crystal & space group & case & functional & electron work function [eV] \\
\hline
Y$_2$IrGa$_8$ & P4/mmm & (1 1 2) slab & DFT (r2SCAN) & 4.0 \\
Er$_2$FeIr$_3$ & P6$_3$/mmc & (0001) slab & DFT (r2SCAN) & 2.9 \\
Ir2Al3 & P-3m1 & (0001) surface & DFT (r2SCAN) & 4.5 \\
YPd$_5$Al$_2$ & I4/mmm & (1 0 0) slab & DFT (r2SCAN) & 4.3 \\
TmIr & Pm-3m & (110) surface & DFT (r2SCAN) & 3.9 \\
SrB$_4$ & P4/mbm & (1 0 0) slab & r2SCAN+rVV10 & 3.1 \\
Zr$_4$Au$_3$ & I4/mmm & (0 0 1) slab & DFT (r2SCAN) & 4.8 \\
La3IrSn & Pnma & (001) surface & DFT (r2SCAN) & 2.4 \\
Rh$_3$TlPbS$_2$ & R$\bar{3}$m & (01$\bar{1}$5) slab & r2SCAN+rVV10 & 4.6 \\
Mn$_2$In$_2$Ge & P$\bar{3}$m1 & (1 0 1) slab & DFT (r2SCAN) & 4.2 \\
HfNi2 & I4/mmm & (103) surface, no spin & DFT (r2SCAN) & 4.1 \\
HfWSi & Pnma & (0 0 1) slab & DFT (r2SCAN) & 4.3 \\